Calculated properties

Sr2Al2O5 [Ima2]
functional: DFT-r2SCAN
static dielectric constant ε_0: 14.6

GeSiSe3 [C2/m], at T = 600 K
functional: r2SCAN+rVV10
cubic force at classical thermal amplitudes (% of harmonic): 24
percentage contribution of four-phonon processes to the scattering of heat-carrying phonons: 18
percentage contribution of tunneling to thermal conductivity: 5

BaNi2P4 (barium nickel phosphide) [Immm]
functional: DFT-r2SCAN
vibrational Helmholtz free energy at 50 K: 44 meV/atom
vibrational Helmholtz free energy at 100 K: 42 meV/atom
vibrational Helmholtz free energy at 200 K: 28 meV/atom
vibrational Helmholtz free energy at 298 K: 5 meV/atom
vibrational Helmholtz free energy at 600 K: -106 meV/atom
vibrational Helmholtz free energy at 1000 K: -311 meV/atom

half-Heusler ScNiSb [F-43m]
functional: DFT-r2SCAN
remark: signs depend on the cell's orientation
piezoelectric modulus e14: 0.04 C m⁻²

TiTaO4 (titanium tantalum oxide) [I41md]
functional: DFT-HSE06
electronic dielectric constant: 4.94
index of refraction: 2.22
linear birefringence: 0.121
optical reflectivity at photon energies below E_g: 0.144
high-frequency polarizability α_∞: 9.30 Å³ per formula unit

TaFeP (tantalum iron phosphide) [Pnma]
functional: HSE06 + spin-orbit coupling
intrinsic electron or hole concentration at room temperature: 1.2e+21 cm^-3
intrinsic electron or hole concentration at 600 K: 1.2e+21 cm^-3
intrinsic electron or hole concentration at 900 K: 1.4e+21 cm^-3

BaAl2Sb2O7 [R32], at 300 K
functional: DFT-r2SCAN
frequency at which the normalised accumulated lattice thermal conductivity for 100 nm crystallites reaches 50%: 52 1/cm
frequency at which the normalised accumulated lattice thermal conductivity for 100 nm crystallites reaches 90%: 180 1/cm

Au2B2Se3S [C2]
functional: DFT-r2SCAN
powder d_eff: 43.0 pm/V
max. d_SHG (all polarizations parallel): 73.8 pm/V
Miller δ: 0.052 pm/V

Ca3SiO [Pnma], at 300 K
functional: DFT-r2SCAN
lattice thermal conductivity κ_L: 3.4 W/mK
isotopically pure lattice thermal conductivity: 3.5 W/mK
lattice thermal conductivity at a crystallite size of 100 nm: 3.1 W/mK
lattice contribution to the thermal diffusivity: 1.9 mm²/s
isochoric volumetric heat capacity: 1.79 MJ/(m³ K)
specific-heat-weighted anharmonic phonon linewidth in percent of frequency: 2.7

Lu2Mn2O7 [Fd-3m], at 600 K
functional: r2SCAN+U
lattice thermal conductivity κ_L: 2.4 W/mK
isotopically pure lattice thermal conductivity: 2.4 W/mK
lattice thermal conductivity at a crystallite size of 100 nm: 2.0 W/mK
lattice contribution to the thermal diffusivity: 0.66 mm²/s
isochoric volumetric heat capacity: 3.55 MJ/(m³ K)
specific-heat-weighted anharmonic phonon linewidth in percent of frequency: 6.7

C (carbon) [R-3m]
functional: HSE06 + spin-orbit coupling
intrinsic conductivity normalised by the relaxation time τ at room temperature: 18 ×10¹⁸ per Ω m s
intrinsic conductivity normalised by the relaxation time τ at 600 K: 26 ×10¹⁸ per Ω m s
intrinsic conductivity normalised by the relaxation time τ at 900 K: 34 ×10¹⁸ per Ω m s

NiMnTeO6 [P42nm]
functional: r2SCAN+U and HSE06
electronic dielectric constant: 6.10
ionic contribution to the dielectric constant: 7.43
index of refraction: 2.47
linear birefringence: 0.163
optical reflectivity at photon energies below E_g: 0.179
high-frequency polarizability α_∞: 13.9 Å³ per formula unit

Hf(P2S6)2 [I41/a], at T = 300 K
functional: DFT-r2SCAN
grain-interior phonon thermal conductivity parallel to a at 100 nm grain size: 0.46 W/mK
lattice thermal conductivity κ_L of an individual 100 nm crystallite along the b axis: 0.46 W/mK
κ_L ∥ c (within one 100 nm grain): 0.79 W/mK

Ag2InAlSe4 (silver indium aluminum selenide) [I-4]
functional: r2SCAN+rVV10
vibrational Helmholtz free energy at 50 K: 26 meV/atom
vibrational Helmholtz free energy at 100 K: 19 meV/atom
vibrational Helmholtz free energy at 200 K: -8 meV/atom
vibrational Helmholtz free energy at 298 K: -45 meV/atom
vibrational Helmholtz free energy at 600 K: -203 meV/atom
vibrational Helmholtz free energy at 1000 K: -472 meV/atom

Li5GaO4 [Pbca]
functional: DFT-r2SCAN
average on-site harmonic force constant for lithium: 87 N/m
average on-site harmonic force constant for gallium: 389 N/m
average on-site harmonic force constant for oxygen: 194 N/m

ZnVSiO5 [P-1], at T = 600 K
functional: r2SCAN+U
κ_ph ∥ a: 2.8 W/mK
b-axis lattice thermal conductivity: 2.5 W/mK
c-axis lattice thermal conductivity: 2.6 W/mK

GdY3O6 (gadolinium yttrium oxide) [C2]
functional: r2SCAN and HSE06
remark: signs depend on the cell's orientation
piezoelectric modulus e14: 0.00 C m⁻²
piezoelectric modulus e16: 0.01 C m⁻²
piezoelectric modulus e21: 0.03 C m⁻²
piezoelectric modulus e22: 0.04 C m⁻²
piezoelectric modulus e23: 0.03 C m⁻²
piezoelectric modulus e25: 0.00 C m⁻²

Ca3CoRhO6 [P-1]
functional: r2SCAN+U
√⟨u²⟩ per Cartesian component for Ca at 0 K: 0.047 Å
√⟨u²⟩ per Cartesian component for Co at 0 K: 0.047 Å
√⟨u²⟩ per Cartesian component for Rh at 0 K: 0.030 Å
√⟨u²⟩ per Cartesian component for O at 0 K: 0.059 Å

O3-NaScO2, at T = 300 K
functional: DFT-r2SCAN
κ_ph ∥ a: 15 W/mK
b-axis lattice thermal conductivity: 15 W/mK
c-axis lattice thermal conductivity: 6.9 W/mK

ScNi5 [P6/mmm]
functional: DFT-r2SCAN
remark: without LO-TO splitting
highest phonon wavenumber at q = 0 (without LO–TO splitting): 370 1/cm

IrSbP [P21/c]
functional: HSE06 + spin-orbit coupling
intrinsic Seebeck coefficient along the direction of highest electrical conductivity at 900 K: 584 μV/K
thermoelectric power of the undoped crystal along its second-best conducting axis at 900 K: 404 μV/K
intrinsic thermopower along the third most conductive direction at 900 K: 65 μV/K

RbAl(NH2)4 [P4/n]
functional: r2SCAN+rVV10
average on-site harmonic force constant for rubidium: 32 N/m
average on-site harmonic force constant for aluminum: 412 N/m
average on-site harmonic force constant for nitrogen: 609 N/m
average on-site harmonic force constant for hydrogen: 261 N/m

TlErS2 [R-3m], electrons
functional: r2SCAN + spin-orbit coupling
Seebeck coefficient at 900 K and a carrier concentration of 1e+18 cm⁻³: -733 μV/K
Seebeck coefficient at 900 K and a carrier concentration of 1e+19 cm⁻³: -535 μV/K
Seebeck coefficient at 900 K and a carrier concentration of 1e+20 cm⁻³: -338 μV/K
Seebeck coefficient at 900 K and a carrier concentration of 1e+21 cm⁻³: -153 μV/K

SrMg2MoN4 [Pmn21]
functional: DFT-r2SCAN
electronic dielectric constant: 5.00
ionic contribution to the dielectric constant: 5.67
index of refraction: 2.23
linear birefringence: 0.043
optical reflectivity at photon energies below E_g: 0.146
high-frequency polarizability α_∞: 15.9 Å³ per formula unit